DFT results

crystal, symmetry, system, functional, result
molybdenum(III) fluoride, R3̄c, "(011̄2) slab, a half layer of F termination above F and Mo, from the bulk band edges", hybrid DFT (HSE06), conduction band minimum below the vacuum level 2.9 eV
ThCr2Si2-type Co₂BaAs₂, I4/mmm, "(101) slab, As termination above Co", DFT (r2SCAN), specific surface energy 0.9 J m-2